{"compound": "amorphous InGaZnO4 (cooled at 270 K/ps)", "system": "Ga atom (bonded to 4 O; 3.93 Å from the defect) at interstitial H (charge -1; as a hydroxyl; nearest metals Ga at 2.5 Å, Ga at 2.6 Å, Zn at 2.6 Å, Ga at 2.8 Å and Zn at 2.9 Å)", "method": "LAK on r²SCAN geometries", "remark": "such values missed their lab check; a learned potential made the glass; it may ionize in a larger cell; metals trap two of the electrons, and in HSE06 such forms are almost never as stable as charge +1", "nuclear quadrupole coupling constant C_Q of ⁷¹Ga [MHz]": 23.1}